{"formula": "clean W(110)", "case": "ordered monolayer of the alkyne C20H38 (R-C≡CH → RCC* + ½ H2, R = octadecyl)", "xc": "BEEF-vdW on rev-vdW-DF2 geometries", "remark": "not checked against measurements; a small difference, which magnifies errors", "grafting energy per additional molecule between grafting densities of 3.54 and 4.04 nm⁻² (negative = favourable) [eV]": -4.2, "grafting energy per additional molecule between grafting densities of 4.04 and 4.72 nm⁻² (negative = favourable) [eV]": -3.7}
{"formula": "one Cl2 molecule on free-standing monolayer h-BN with a triangular 16-atom hole (ten B and six N) whose 12 rim atoms are replaced by O", "case": "the relaxed defect's two sides differ, and one is called the upper, in its physisorption well on the way in from above", "xc": "HSE06-D3(BJ) on r2SCAN+rVV10 geometries", "theoretical occupied–unoccupied gap at the Brillouin-zone centre (112-atom periodic sheet) [eV]": 4.92}
{"formula": "NiSi", "sg": "Pnma", "case": "added Nb atom, having taken the site of one Ni, which it pushed off", "xc": "r2SCAN meta-GGA", "Nb Bader charge [e]": 0.95, "local magnetic moment on Nb [Bohr magnetons]": 0, "relaxation volume [Å3]": 24.8, "minimum Nb-Si distance [angstrom]": 2.42, "minimum Nb-Ni distance [angstrom]": 2.66}
{"formula": "α-gallium oxide", "sg": "#167", "case": "Ga-site Fe (Fe_Ga), charge state +2, 3 unpaired electrons, free-carrier scattering neglected, defect concentration 1 × 10²⁰ cm⁻³, directionally averaged", "xc": "r2SCAN + T-matrix and Boltzmann transport", "remark": "this method missed its lab check on dopants that give free carriers; the defect's scattering is probably a little low; leaves out scattering by the defect's spin or reorientation", "phonon thermal conductivity at 300 K with mean free paths limited to 20 nm by boundary scattering [W m⁻¹ K⁻¹]": 5.48, "phonon thermal conductivity at 300 K with mean free paths limited to 100 nm by boundary scattering [W m⁻¹ K⁻¹]": 8.35, "phonon thermal conductivity at 300 K with mean free paths limited to 1000 nm by boundary scattering [W m⁻¹ K⁻¹]": 12.3}
{"formula": "wurtzite GaN", "sg": "P63mc", "case": "F on N's site next to Mn on Ga's site, net spin 4 μB at charge +2 and 5 μB at charge +1", "xc": "HISS", "remark": "this method missed its lab check", "ε(2+/+) − Ev [eV]": 0.77, "Ec − ε(2+/+) [eV]": 3.28}
{"formula": "the gas-phase dissociation Co(vtms)(CO)(NO) → Co(vtms)(CO) + NO", "case": "vtms: vinyltrimethylsilane", "xc": "B2GP-PLYP-D3(BJ)//ωB97X-D3(BJ)", "remark": "not checked against measurements; spin-contaminated; an electronic state is unsure", "bond strength (BDE, 0 K) [eV]": 2.02}
{"formula": "a-GaZnO (Ga:Zn = 5:1)", "case": "Ga atom (neighbours O at 1.80, 1.83, 1.88 and 1.89 Å; nearest metal Ga at 3.07 Å; 4.41 Å from the defect) at an O vacancy with one H 2.3 Å away (charge 0; as H on metal; the missing O was bonded to 3 Ga; the metals nearest to the vacant site are Ga at 1.6 Å, Ga at 1.7 Å, Ga at 1.9 Å, Zn at 3.2 Å and Ga at 3.3 Å)", "xc": "LAK on r2SCAN geometries", "remark": "a learned potential made the glass; this form is never the stable one in HSE06", "s-like net spin within the atom's PAW radius [electrons]": 0.010, "p-electron spin moment of the atom within its PAW sphere [electrons]": 0.011, "local d spin magnetization in the PAW sphere [electrons]": 0.002}
{"formula": "alpha-quartz silica", "sg": "#154", "case": "Ge-Zr pair (Ge_Si–Zr_Si), net spin moment: 0 μB for charge 0, 1 μB for charge -1", "xc": "HSE06 hybrid DFT", "remark": "the same atoms are lower as another defect; the pair isn't bound at some charges", "mass-weighted structural difference ΔQ = (Σ mi ΔR_i²)^½ between charge states 0 and -1 [amu^½ Å]": 8.91, "maximum displacement of any atom between the q = 0 and q = -1 geometries [angstrom]": 0.80}
{"formula": "amorphous mixed oxide of indium, gallium and zinc in the atomic proportions 3:1:2", "case": "O atom (bonded to 2 In and 2 Zn; 3.32 Å from the defect) at an O vacancy (charge 0; the missing O was bonded to 3 In; nearest metals In at 1.9 Å, In at 1.9 Å, In at 2.3 Å, Zn at 3.5 Å and Zn at 3.5 Å)", "xc": "r2SCAN meta-GGA", "remark": "such values missed their lab check; a learned potential made the glass", "C_Q(¹⁷O) [MHz]": 2.75, "asymmetry parameter of the nuclear quadrupole interaction": 0.53}
{"formula": "RuH(PF₃) adsorbate on the Al/Ru-terminated RuAl(110) facet", "xc": "rev-vdW-DF2", "remark": "this method missed its lab check; a ligand is bound by another atom than usual", "formation energy ΔEf with respect to solid ruthenium and gaseous HF, PH₃ and H₂ [eV]": -2.28}
{"formula": "polar orthorhombic HfO₂ (space group 29) with cation-site La at 6.25% and compensating O vacancies on 1.56% of the O sublattice", "case": "in-plane lattice fixed to the polar phase's (001) plane at -2% biaxial strain, most stable orientation of this phase, one Hf₃₀La₂O₆₃ special quasirandom structure", "xc": "r2SCAN+rVV10", "average QTAIM atomic charge of La [e]": 2.13, "average QTAIM atomic charge of Hf [e]": 2.72, "average QTAIM atomic charge of O [e]": -1.36}
{"formula": "wurtzite ZnO", "sg": "P63mc", "case": "Li on Zn's site next to N on O's site, charge -1, spin 1/2, about C3v symmetry, nucleus: Zn with 1 N at 1.93 Å and 3 O at 1.98 to 2.02 Å, 1.93 Å from the atom with the most spin, mean of 3 alike", "xc": "HSE06 hybrid DFT", "remark": "the isotropic part lacks core polarization", "smallest-magnitude principal value of the ⁶⁷Zn hyperfine tensor [MHz]": -22.1, "intermediate-magnitude principal value of the ⁶⁷Zn hyperfine tensor [MHz]": -24.6, "⁶⁷Zn A-tensor principal value (largest by magnitude) [MHz]": -30.3}